First-principles data

When oxygen incorporated on the nitrogen sublattice (site 4 of 4) in monoclinic C3 N4 Nb6 Ta1 (Cm) (1 in 12) is calculated with PBEsol, the substitution energy is -1.95 eV.

We ran r2SCAN+rVV10 on orthorhombic Br1 F3 Pd1 Rb2 (Amm2) (remark: doubtful: it includes the strain energy of another functional's geometry) and found that its formation energy is -2.19 eV/atom.

We ran HSE06 on the orthorhombic Ag1 Al1 S2(010) surface (Pna2₁) (7.9 Å film) and found that its ionization energy is 6.79 eV.

When monoclinic Bi1 Mg4 Pd6 Sb1 (C2/m) is calculated with MACE-MPA-0 (machine-learned potential), the shear modulus (Hill average) is 27.00 GPa, the Young's modulus (Hill average) is 73.61 GPa, the highest zone-centre vibration of the computed cell is 241.0 cm⁻¹, the energy of mixing from Mg2Pd3Sb and Mg2Pd3Bi in the P-3m1 structure is 1.076 meV/atom, the Poisson's ratio (Hill average) is 0.363 and the longitudinal speed of sound in a polycrystal is 3.844 km/s.

When tetragonal Al2 Hf1 Ta2 (P4/mbm) is calculated with MACE-MPA-0 (machine-learned potential) (remark: without LO-TO splitting), the highest zone-center phonon frequency is 366 cm-1.

When Cl substituting for O (site 3 of 3) in La2ZnTiO6 (P21/c) (1 in 24) is calculated with r2SCAN, the net spin moment of the cell is 1 μB and the largest spin moment on one atom is 0.613 μB.

We ran LDA on a (001) film of Sb5 Sc4 Ti1 (about 14 Å thick ({100} on the underlying cubic axes), with La for the outermost Sc) and found that its work function is 4.65 eV.

When a neutral molybdenum vacancy defect (site 2 of 2) in orthorhombic Mo2 Se8 Ti1 W1 (Pmm2) (24-atom cell) is calculated with optB88-vdW, the density of states within about 0.4 eV of the Fermi level is 0.506 states/eV per atom.

When antimony incorporated on the phosphorus sublattice (site 3 of 5) in orthorhombic As3 Nb8 P5 (Pmm2) (20% Sb) is calculated with r2SCAN+D3(BJ)-ATM, the density of states within about 0.4 eV of the Fermi level is 0.300 states/eV per atom.

We ran HSE06 on selenium incorporated on the tellurium sublattice (site 3 of 6) in monoclinic Ge3 Sc2 Te6 (Cm) (1 in 18) and found that its density of states within about 0.4 eV of the Fermi level is 0.149 states/eV per atom.

When tetragonal Mo1 Nb6 Ru1 (I4/mmm) is calculated with PBEsol (remark: without LO-TO splitting), the highest zone-center phonon frequency is 252 cm-1.

When tetragonal B1 Ca1 Ru2 Si2 (P4/mmm) is calculated with r2SCAN, the volume is 14.9 Å³/atom.

When the CdSiP₂ chalcopyrite(110) surface (18.0 Å film) is calculated with PBEsol, the electron affinity is 4.43 eV.

When the tetragonal Al5 Fe1 Mn4(110) surface (P4/mmm) (7.9 Å film) is calculated with HSE06 (remark: doubtful), the work function is 4.63 eV.

When oxygen incorporated on the fluorine sublattice (1-fold site) in monoclinic Cs1 F4 Sb1 (C2) (1 in 16) is calculated with HSE06, the substitution energy is 2.68 eV.

We ran SevenNet-l3i5 (machine-learned potential) on the tetragonal Fe4 Ge1(110) surface (I4/m) (13.1 Å film) and found that its surface energy is 2.23 J/m2.

We ran PBEsol+DMFT on a neutral oxygen interstitial in tetragonal In3 Sc12 Ti1 (P4/mmm) (32-atom cell) and found that its largest lasting moment of a d shell in the paramagnet is 0.513 μB and its largest instantaneous moment of a d shell is 1.771 μB.

We ran r2SCAN on Au4GaSnSb2 (I4/mmm) and found that its lattice constant a is 5.635 Å and its lattice constant c is 11.24 Å.

When the monoclinic Co1 Pd2(001) surface (C2/m) (11.9 Å film) is calculated with HISS, the calculated band gap is 0.00 eV.

We ran SOGGA11 on rhombohedral Ca1 Pd1 Pt2 Sr3 (R3m) and found that its density of states within about 0.4 eV of the Fermi level is 0.375 states/eV per atom and its energy of mixing from Ca4Pt2Pd and Sr4Pt2Pd in the R-3m structure is 18.49 meV/atom.

When the neutral arsenic self-interstitial in monoclinic As2 Be1 (P2₁/c) (48-atom cell) is calculated with r2SCAN, the largest shift of a host atom is 0.919 Å.

We ran r2SCAN+D3(BJ)-ATM on rhombohedral Ag5 Al2 (R3̄m) and found that its density of states within about 0.2 eV of the Fermi level is 0.256 states/eV per atom.

We ran r2SCAN+D3(BJ) on the tetragonal As2 In4 P1 Sb1(100) surface (I4̄2m) (9.2 Å film) and found that its surface energy is 1.10 J/m2.

We ran r2SCAN on arsenic incorporated on the titanium sublattice in C15 TiCo₂ (Fd3̄m) (1 in 8) and found that its lattice constant a is 6.684 Å and its change in volume per atom is 4.927 %.